{"compound": "V₃SrNSe₄", "space_group": "P2/m", "method": "HSE06", "remark": "the magnetic order is undecided", "net magnetic moment μ [Bohr magnetons per atom]": 0.22}
{"compound": "Pt₂O₅Se", "space_group": "P2₁/m", "method": "r2SCAN+rVV10", "net magnetic moment μ [Bohr magnetons per atom]": 0.00}
{"compound": "Fe3O4(OH)·2H2O", "space_group": "Cc", "method": "r2SCAN+U+rVV10", "net magnetic moment μ [Bohr magnetons per atom]": 0.00}
{"compound": "PtFe₂Li", "space_group": "F4̄3m", "method": "r2SCAN", "net magnetic moment μ [Bohr magnetons per atom]": 1.52}
{"compound": "Be₃SiB₂", "space_group": "Pn3̄m", "method": "SCAN", "net magnetic moment μ [Bohr magnetons per atom]": 0.00}
{"compound": "V₂SiO₄", "space_group": "Pnma", "method": "r2SCAN+U", "remark": "the magnetic order is undecided", "net magnetic moment μ [Bohr magnetons per atom]": 0.00}
{"compound": "Mg₃SbP", "space_group": "R3c", "method": "r2SCAN+rVV10", "net magnetic moment μ [Bohr magnetons per atom]": 0.00}
{"compound": "Ca₂GaC₂N₅", "space_group": "R3m", "method": "r2SCAN", "net magnetic moment μ [Bohr magnetons per atom]": 0.00}